First-principles data

compound  symmetry  case  functional  remark  result
dissociative ionization of gaseous ReO<sub>3</sub>F into ReO<sub>3</sub> + F⁺ + 2 e⁻ by electron impact  -  -  CCSD(T)//ωB97X-D3(BJ)  not checked against measurements; some of this molecule's thresholds have a large triples correction  thermochemical onset at 0 K 22.71 eV
a-InGaZnO<sub>4</sub> (low density, 5.53 g/cc)  -  In atom (bonded to 6 O; to 5 O without the defect; 2.61 Å from the defect) at interstitial H (charge -1; as a hydroxyl; nearest metals Zn at 2.3 Å, In at 2.5 Å, In at 2.6 Å, In at 3.0 Å and Ga at 3.5 Å)  LAK on r2SCAN geometries  such values missed their lab check, which had only other elements; a learned potential made the glass; metals trap two of the electrons, and in HSE06 such forms are almost never as stable as charge +1; includes a lasting rearrangement of the glass  ¹¹⁵In quadrupolar coupling constant C_Q 205 MHz
C  Fd-3m  coherent twin boundary on (111), under 2% compressive biaxial strain in the plane, repeated every 35 Å  r²SCAN  not checked against measurements; a shift away from the gap comes only from the repetition  calculated band-gap shrinkage -0.039 eV; VBM shift relative to the perfect crystal 0.019 eV; ΔE<sub>c</sub> relative to the perfect crystal (positive = higher in energy) 0.058 eV
antiparallel bilayer of GaS on H-MoTe2 in AbA AccA stacking  -  stacking order: bottom → top, anions: uppercase, in-plane lattices: strained to match  optB86b-vdW  not checked against measurements; sensitive to the choice of valence shells  energy relative to AbA BaaB stacking 71.31 meV per unit cell; interlayer distance between facing atomic planes 3.930 Å
gaseous BH2(NH2)⁺  -  doublet, cation of: aminoborane  ωB97X-D3(BJ)  -  Hirshfeld charge of the boron atom 0.39 e; charge from Hirshfeld population analysis on each terminal H bound to the central B 0.05 e; amido ligand charge (Hirshfeld) 0.52 e; spin population (Hirshfeld) of the boron atom 0.08; Hirshfeld spin population per terminal H on the central B 0.09; Hirshfeld spin population ρ<sub>s</sub>(amido) 0.75
diamond cubic Si  Fd-3m, #227  aluminum–vacancy pair (AlSi–VSi), in the lowest-lying minimum on its diffusion path  DD-r2SCAN  the same calculation in r2SCAN missed its lab check  relaxation volume of the defect with charge 0 -19.8 Å³
rock-salt MgO  -  yttrium replacing magnesium (YMg), q = +1, n<sub>def</sub> = 1 × 10²⁰ cm⁻³, no scattering by free carriers  r2SCAN + T-matrix and Boltzmann transport  this method missed its lab check on dopants that give free carriers; the defect's scattering is probably a little low  phonon thermal conductivity at 300 K with defect-induced force-constant changes but no mass difference 45.2 W/m-K
Ru  P63/mmc  jump of one solute Ag atom into a neighboring Ru vacancy, 2.7 Å jump with fractional vector 1, 1, 0  PBEsol + a wind-force scattering model  the same calculation in r2SCAN missed its lab check; the calculated sign isn't robust; its sign is often wrong in transition metals  K (= Z*<sub>w</sub>·ρ, j ∥ jump direction, negative along the electron flow) -5 μΩ cm
bare bixbyite-type In<sub>2</sub>O<sub>3</sub>(111)  -  ligand transfer O* + BF3 → O-BF2* + F*, which hands F to a top In atom (originally bonded to 5 O), A = 1.78 nm² per surface cell  r2SCAN+rVV10  not checked against measurements  adsorption energy E<sub>ads</sub> prior to reaction, with negative values for exothermic adsorption -1.99 eV
thermal ALD of CoAl on Al/Co-terminated CoAl(110) from CoCp2, then AlI3, then H2  -  doses: 10 Pa for 2 s then 100 Pa for 10 s then 100 Pa for 10 s, with 5 s purges  a mean-field microkinetic model on RPBE//rev-vdW-DF2 (worse than guessing on published processes)  this model missed its lab check; the model has no sink for the precursor's carbon, so any that stays limits growth; no growth of CoAl; that may be false, as this functional puts deposition too far uphill; not yet steady  net Al deposition per ALD cycle at 300 °C 0.0069 atoms/nm²; net Co deposition per ALD cycle at 300 °C 0.0069 atoms/nm²
the reaction H2* → 2 H* on Al-terminated RuAl(100) precovered with 14.9 F per nm²  -  1.07 nm² cell  r2SCAN+rVV10//rev-vdW-DF2  not checked against measurements; the surface itself rearranges  energy change of the surface reaction, each species adsorbed on its own -0.94 eV
amorphous oxide of Ga and Zn in the atomic ratio 1:2  -  Zn atom (bonded to 4 O; 3.65 Å from the defect) at an O vacancy holding one H (charge +1; as H on metal; the missing O was bonded to 2 Ga and 1 Zn; nearest metals Ga at 1.8 Å, Zn at 1.9 Å, Zn at 2.5 Å, Ga at 3.2 Å and Zn at 3.6 Å)  HSE06 on r2SCAN geometries  such values missed their lab check; a learned potential made the glass; includes a lasting rearrangement of the glass  ⁶⁷Zn C_Q 29.2 MHz
amorphous Si<sub>3</sub>N<sub>4</sub>, surface groups: 4.3 NH<sub>2</sub>/nm² + 4.3 NH/nm²  -  reaction N-H* + WOCl4 → N-WCl4(OH)*, slab cell with a surface area of 1.16 nm²  r2SCAN+rVV10  this method missed its lab check on barriers; includes a surface proton's move; its edge-sharing tetrahedra may be unusually reactive; one patch of a glass that a learned potential made; other bonds change too; the slab has a lower form  activation barrier from the adsorbed state 1.34 eV
amorphous phase of In-Ga-Zn-O with 5:1:6 cation stoichiometry  -  Zn atom (bonded to 4 O; 2.91 Å from the defect) at interstitial H (charge -1; as H on metal; nearest metals In at 2.1 Å, In at 2.2 Å, In at 2.2 Å, In at 2.9 Å and Zn at 2.9 Å)  LAK on r2SCAN geometries  such values missed their lab check; a learned potential made the glass; usually not the lowest form at this charge  ⁶⁷Zn C_Q 14.0 MHz
amorphous In-Ga-Zn oxide (In:Ga:Zn = 3:1:1)  -  O atom (of a hydroxyl; neighbours In at 2.13 Å (which has 6 O), In at 2.18 Å (6 O), In at 2.25 Å (6 O); H at 0.975 Å; 0.98 Å from the defect) at interstitial H (charge +1; as a hydroxyl; nearest metals In at 2.4 Å, In at 2.5 Å, In at 2.6 Å, Ga at 3.1 Å and In at 3.1 Å)  r2SCAN with a full core hole  such values missed their lab check; a learned potential made the glass  shift in the O K-edge absorption threshold with respect to the same atom without the defect 2.43 eV; O K-edge XAS centroid shift vs. the same atom in the defect-free structure 1.07 eV
w-Al<sub>0.67</sub>Sc<sub>0.33</sub>N:La with La at 8.33% of cation sites  -  (0001) film, 0% biaxial strain, Al<sub>28</sub>Sc<sub>16</sub>La<sub>4</sub>N<sub>48</sub> SQS cell, homogeneous polarization switching via the h-BN-like structure  r2SCAN+rVV10  this method missed its lab check; real films switch at far lower fields  intrinsic coercive field for forward switching, from the steepest slope of the energy path 26.6 MV/cm; intrinsic coercive field from the maximum slope of the switching path, backward 27.0 MV/cm